With B3LYP-D4/C-PCM with 12 explicit outer waters, we obtain for [Pt(CH2N5)(OH)(H2O)2](aq) (square planar, singlet, ligand bound by 1 ring N; ligand, in any protonation state: 5-aminotetrazolate) an average Pt–N bond distance to the ligand ring of 2.011 angstrom, an average Pt–O(hydroxide) bond length of 2.015 angstrom, a d_avg(Pt–OH₂) of 2.080 angstrom, a number of solute–outer water hydrogen bonds with the solute as donor of 5 and a number of H-bonds accepted by the solute from the outer waters of 5.